Formula; Symmetry; System; Method; Remark; Step dipole per period along the edge (positive values lower the work function) [D]
titanium nitride; Fm-3m; type A step edge (close-packed, square-microfaceted) on the titanium-terminated (111) face, step one layer high on vicinal (113) (terraces 4.3 Å), unreconstructed, termination second lowest in PBEsol energy at midway chemical potentials, lowest-coordinated atom Ti with 3 neighbours, 0.33 more N atoms per period than bulk and terraces; LDA on rescaled PBEsol geometries; such dipoles came out smaller than the few measured ones; 0.483